formula & system & theory & Ni–O interatomic distance for the bond that reacts in the first reactant [angstrom] & MBO(Ni–O) for the reacting bond in the first reactant & Hirshfeld charge q_Ni in reactant 1 [e] & interatomic distance of the second reactant's Si–Si bond involved in the reaction [angstrom] & Mayer bond order of the reacting Si–Si bond in the second reactant & reaction-site Si charge in the second reactant from Hirshfeld population analysis [e] \\
\hline
the gas-phase silylation Ni(dmap)2 + Si2H6 → Ni(SiH3)(dmap) + SiH3OCH(CH2N(CH3)2)(CH3) & dmap: 1-dimethylamino-2-propoxide & ωB97X-D3(BJ) & 1.84 & 1.19 & 0.17 & 2.33 & 0.95 & 0.2 \\